First-principles data

Q: What does r2SCAN give for rhombohedral Cs2SnTe3O12 (R-3m)?
A: The CBM effective mass is 0.31 m_e.

Q: What does r2SCAN+rVV10 give for orthorhombic C6H2Br2N2O (P212121)?
A: The CBM effective mass is 4.90 m_e.

Task: estimate the r2SCAN+rVV10 result for monoclinic C16H16N2O2Pd (P21/c).
Answer: CBM effective mass 5.20 m_e

Q: What does r2SCAN+rVV10 give for tetragonal KTlCl4 (I41/a)?
A: The CBM effective mass is 0.74 m_e.